Computed values

1. ZnAg2SeBr2 (Cmc21): r²SCAN+rVV10 electron effective mass m* 0.22 m₀
2. AgCsCl2 (Cmcm): r²SCAN+rVV10 electron effective mass m* 0.42 m₀
3. palladium(II) oxychloride (I41/amd): DFT (r2SCAN) electron effective mass m* 1.70 m₀
4. MnLi2GeO4 (Pmn21): r²SCAN+U electron effective mass m* 0.46 m₀
5. wurtzite-stannite HgCu2GeS4: DFT (r2SCAN) electron effective mass m* 0.12 m₀
6. Th2AcLiN4 (Cmcm): DFT (r2SCAN) electron effective mass m* 0.65 m₀
7. YVSbO6 (Cc): r²SCAN+U electron effective mass m* 4.50 m₀
8. LaYO3 (Imma): DFT (r2SCAN) electron effective mass m* 0.99 m₀
9. LiNbO3-type ZnPbO3 (R3c): DFT (r2SCAN) electron effective mass m* 0.19 m₀
10. pseudobrookite ferric titanate: r²SCAN+U electron effective mass m* 11.00 m₀
11. CoPd3O6 (Cmmm): r²SCAN+U electron effective mass m* 1.70 m₀
12. DyPbTlBr6 (P-31c): r²SCAN+rVV10 electron effective mass m* 1.50 m₀